Compound  Symmetry  System  Functional  Electronic density of states near the Fermi level (within about 0.4 eV) [states/eV per atom]
monoclinic Hf₃CN₂  P2₁/m  neutral vacancy on the C sublattice, periodic cell with 24 atoms  r²SCAN  0.259